Computed values

Formula & Symmetry & Theory & Remark & Result \\
\hline
NaBe$_4$As$_3$ & No. 166 & r²SCAN+rVV10 & - & hole conductivity effective mass (directional harmonic mean) 0.335 m_0 \\
PbAg$_{2}$SiS$_{2}$Se$_{2}$ & C2 & DFT (r2SCAN) & - & hole conductivity effective mass (directional harmonic mean) 0.552 m_0; VRH shear modulus G 13.30 GPa; Young's modulus E in the Hill approximation 35.72 GPa; Poisson's ratio from the Hill-averaged bulk and shear moduli 0.343; polycrystalline longitudinal sound velocity 3.090 km s⁻¹ \\
GeSi4C5 & I-4 & v2-sregTM & - & hole conductivity effective mass (directional harmonic mean) 0.473 m_0 \\
Au2BrI & P-421m & r²SCAN+D3(BJ) & - & hole conductivity effective mass (directional harmonic mean) 0.588 m_0 \\
SrMgS2 & P4/mmm & r²SCAN+D4 & - & hole conductivity effective mass (directional harmonic mean) 0.488 m_0 \\
Cd$_5$SeTe$_4$ & No. 44 & DFT (r2SCAN) & - & hole conductivity effective mass (directional harmonic mean) 0.224 m_0 \\
Cd$_7$S$_4$Se$_3$ & No. 44 & DFT (r2SCAN) & - & hole conductivity effective mass (directional harmonic mean) 0.319 m_0 \\
CdBeSSe & No. 156 & DFT-PBEsol & - & hole conductivity effective mass (directional harmonic mean) 0.367 m_0; VRH shear modulus G 23.44 GPa; Young's modulus E in the Hill approximation 62.79 GPa; elastic stiffness c11 90.51 GPa; elastic stiffness c12 44.18 GPa \\
beta-silyl rubidium & - & DFT (r2SCAN) & - & hole conductivity effective mass (directional harmonic mean) 1.074 m_0 \\
Cs$_2$ScInI$_4$Br$_2$ & No. 2 & r²SCAN-L & doubtful & hole conductivity effective mass (directional harmonic mean) 0.698 m_0 \\
Ga3Al3B2As8 & R3m & PBEsol+D3(BJ) & - & hole conductivity effective mass (directional harmonic mean) 0.195 m_0 \\
Cs3La2ScS6 & Cm & DFT-PBEsol & doubtful & hole conductivity effective mass (directional harmonic mean) 0.881 m_0 \\
PbCd4Se5 & Imm2 & DFT (r2SCAN) & - & hole conductivity effective mass (directional harmonic mean) 2.297 m_0; max. Γ phonon freq. (computed cell) 186.2 1/cm \\
BiSbTe$_2$I$_2$ & No. 6 & optB88-vdW & - & hole conductivity effective mass (directional harmonic mean) 0.664 m_0; VRH shear modulus G 11.52 GPa; Young's modulus E in the Hill approximation 29.19 GPa; Poisson's ratio from the Hill-averaged bulk and shear moduli 0.267 \\
Al$_3$Ga$_2$P$_3$Se$_3$ & No. 25 & DFT-PBEsol & - & hole conductivity effective mass (directional harmonic mean) 0.687 m_0; VRH shear modulus G 31.30 GPa; Young's modulus E in the Hill approximation 79.26 GPa; max. Γ phonon freq. (computed cell) 446.3 1/cm; mixing enthalpy with respect to Pmm2 Ga$_5$P$_3$Se$_3$ and Pmm2 Al$_5$P$_3$Se$_3$ -7.160 meV/atom; Poisson's ratio from the Hill-averaged bulk and shear moduli 0.266 \\
Bi$_3$SbTe$_4$S$_2$ & No. 6 & MGGAC & - & hole conductivity effective mass (directional harmonic mean) 0.235 m_0 \\
ZnHfS$_3$ & No. 167 & PBEsol+U & - & hole conductivity effective mass (directional harmonic mean) 0.352 m_0 \\
Ba2PbV6O18 & C222 & N12 & doubtful & hole conductivity effective mass (directional harmonic mean) 3.988 m_0 \\
Mg$_5$SeS$_2$Te$_2$ & No. 44 & revTPSS & - & hole conductivity effective mass (directional harmonic mean) 0.545 m_0 \\
Sc$_2$ZnO$_4$ & No. 160 & AM05+U & - & hole conductivity effective mass (directional harmonic mean) 0.960 m_0 \\
K$_2$HSCl & No. 11 & DFT-PBEsol & doubtful & hole conductivity effective mass (directional harmonic mean) 1.819 m_0 \\
NaRbBi2Te4 & C2 & PBEsol+D3(BJ) & - & hole conductivity effective mass (directional harmonic mean) 0.792 m_0 \\
Bi2TeS3 & P1 & TASK & - & hole conductivity effective mass (directional harmonic mean) 0.365 m_0 \\
Cd$_4$BeTe$_5$ & No. 44 & DFT (r2SCAN) & - & hole conductivity effective mass (directional harmonic mean) 0.262 m_0 \\
Mg$_2$Hg$_2$ZnS$_5$ & No. 160 & DFT-PBEsol & - & hole conductivity effective mass (directional harmonic mean) 0.271 m_0; VRH shear modulus G 18.17 GPa; Young's modulus E in the Hill approximation 49.60 GPa; elastic stiffness c11 89.66 GPa; elastic stiffness c12 47.57 GPa \\
LiTaN2 & I-42d & DFT (LDA) & doubtful & hole conductivity effective mass (directional harmonic mean) 1.521 m_0 \\
LiNbOsGe & No. 216 & SCAN & - & hole conductivity effective mass (directional harmonic mean) 0.445 m_0 \\
CaMg$_5$N$_4$ & No. 5 & DFT (LDA) & - & hole conductivity effective mass (directional harmonic mean) 0.410 m_0; mixing enthalpy with respect to R-3c Ca$_3$N$_2$ and R-3c Mg$_3$N$_2$ 18.72 meV/atom \\
Mg$_4$STe$_3$ & No. 38 & DFT (LDA) & - & hole conductivity effective mass (directional harmonic mean) 0.419 m_0; VRH shear modulus G 13.60 GPa; Young's modulus E in the Hill approximation 36.85 GPa; Poisson's ratio from the Hill-averaged bulk and shear moduli 0.355; polycrystalline longitudinal sound velocity 4.087 km s⁻¹ \\
Cs2TaOCl5 & I4mm & DFT-PBEsol & - & hole conductivity effective mass (directional harmonic mean) 1.806 m_0; VRH shear modulus G 6.20 GPa; Young's modulus E in the Hill approximation 15.74 GPa; elastic stiffness c11 22.08 GPa; elastic stiffness c12 5.14 GPa \\
Ba$_2$Bi$_2$O$_2$Te$_2$S & No. 12 & DFT (LDA) & doubtful & hole conductivity effective mass (directional harmonic mean) 0.409 m_0 \\
MgZnSe$_2$ & No. 51 & DFT (r2SCAN) & - & hole conductivity effective mass (directional harmonic mean) 0.361 m_0 \\